Q: What does ωB97M-V//r2SCAN+rVV10 give for iPrOH adsorbed on bare GaN(10-10) (coverage 1.01 per nm², reacted: split into C3H7O (on Ga) and H (on N), 1 O-H bond opened) (remark: not checked against measurements; other products may be lower)?
A: The reactive adsorption energy from the gas (negative if exothermic) is -2.62 eV.

Q: What does rev-vdW-DF2//r2SCAN+rVV10 give for SiHCl3 on hydroxylated wurtzite ZnO(0001) (5.6 bridging OH/nm²) (coverage 0.92 per nm², reacted: split into SiHCl2 (on O) and Cl (on Zn), 1 Si-Cl bond opened) (remark: not checked against measurements; the slab has an unscreened polarization field; other products may be lower)?
A: The reactive adsorption energy from the gas (negative if exothermic) is -2.99 eV.

Q: What does rev-vdW-DF2//r2SCAN+rVV10 give for SiH2I2 on a fluorinated rutile TiO2(110) slab with 5.2 terminal and 5.2 bridging F per square nanometre (coverage 0.87 per nm², reacted: split into SiHF2I (with F2 from the surface, unbound) and HI (unbound), 1 Si-H and 1 I-Si bonds opened and 1 I-H bond formed) (remark: not checked against measurements; electrons probably enter the slab's conduction band, so it's sensitive to the cell and method; depends on the slab's thickness; the surface is metastable, as it has a lower form; other products may be lower)?
A: The reactive adsorption energy from the gas (negative if exothermic) is -1.91 eV.

Task: estimate the rev-vdW-DF2 result for CF2 on the clean (001) surface of tetragonal β-Mo2N-type W2N (coverage 0.68 per nm², reacted: split into CF (on W) and F (on W), 1 C-F bond opened) (remark: the same calculation in r2SCAN+rVV10 missed its lab check; the surface is metastable, as it has a lower form; other products may be lower).
Answer: reactive adsorption energy from the gas (negative if exothermic) -4.98 eV

Task: estimate the RPBE-D3//r2SCAN+rVV10 result for CF on clean monoclinic ZrO2(-111) (coverage 0.75 per nm², reacted: split into C (on O and Zr) and F (on Zr), 1 C-F bond opened) (remark: not checked against measurements; other products may be lower).
Answer: reactive adsorption energy from the gas (negative if exothermic) -3.55 eV

Task: estimate the ωB97M-V//r2SCAN+rVV10 result for trisilylamine adsorbed on bare monoclinic HfO2(001) (coverage 0.95 per nm², reacted: split into Si3NH8 (on Hf and O) and H (on Hf), 1 Si-H bond opened) (remark: not checked against measurements; the surface is metastable, as it has a lower form; other products may be lower).
Answer: reactive adsorption energy from the gas (negative if exothermic) -2.85 eV

Task: estimate the RPBE-D3//r2SCAN+rVV10 result for dicobalt hexacarbonyl tert-butylacetylene adsorbed on bare β-Si3N4(0001) (coverage 0.67 per nm², reacted: split into Co2C12H9O6 (on N and Si) and H (on N), 1 C-H bond opened) (remark: not checked against measurements; the surface is metastable, as it has a lower form; other products may be lower).
Answer: reactive adsorption energy from the gas (negative if exothermic) -5.83 eV

Q: What does r2SCAN+rVV10 give for InMe3 adsorbed on bare amorphous Al2O3 (coverage 0.90 per nm², reacted: split into InC2H6 (on O) and CH3 (on Al), 1 In-C bond opened) (remark: not checked against measurements; one small patch, and a learned potential made the glass; other products may be lower)?
A: The reactive adsorption energy from the gas (negative if exothermic) is -2.36 eV.

Q: What does HSE06-D3//r2SCAN+rVV10 give for ZnEt2 adsorbed on bare tetragonal SrTiO3(001), TiO2-ended (coverage 0.83 per nm², reacted: split into ZnC2H5 (on O) and C2H5 (on Ti), 1 Zn-C bond opened) (remark: not checked against measurements; the real surface's reconstruction is left out; other products may be lower)?
A: The reactive adsorption energy from the gas (negative if exothermic) is -1.95 eV.

Q: What does rev-vdW-DF2//r2SCAN+rVV10 give for GaMe3 adsorbed on bare monoclinic WO3(001) (coverage 0.92 per nm², reacted: split into GaC2H6 (on O) and CH3 (on O), 1 Ga-C bond opened) (remark: not checked against measurements; electrons probably enter the slab's conduction band, so it's sensitive to the cell and method; other products may be lower)?
A: The reactive adsorption energy from the gas (negative if exothermic) is -1.73 eV.

Q: What does rev-vdW-DF2 give for Sn(NMe2)4 adsorbed on bare TiN(111), ending in Ti (coverage 1.08 per nm², reacted: split into SnC6H16N3 (on Ti), C2H6N (on Ti) and 2 × H (on Ti), 1 Sn-N and 2 C-H bonds opened) (remark: the same calculation in r2SCAN+rVV10 missed its lab check)?
A: The reactive adsorption energy from the gas (negative if exothermic) is -10.60 eV.

Q: What does rev-vdW-DF2//r2SCAN+rVV10 give for GaEt3 adsorbed on Ge(100)-(2×1), with one Cl on each dimer atom (coverage 0.78 per nm², reacted: split into GaC4H10Cl (with Cl from the surface, on Cl) and C2H5 (on Ge), 1 Ga-C bond opened) (remark: not checked against measurements; other products may be lower)?
A: The reactive adsorption energy from the gas (negative if exothermic) is -1.53 eV.